{"compound": "CuAu-ordered GaAlAs2", "system": "Ti_Al defect, ordered alloy", "method": "DFT-r2SCAN", "r_min(Ti–As), charge state q = +1 [Å]": 2.48, "titanium displacement from the lattice site in the +1 charge state [Å]": 0.02, "r_min(Ti–As), charge state q = 0 [Å]": 2.51, "titanium displacement from the lattice site in the 0 charge state [Å]": 0.03, "r_min(Ti–As), charge state q = -1 [Å]": 2.53, "titanium displacement from the lattice site in the -1 charge state [Å]": 0.01}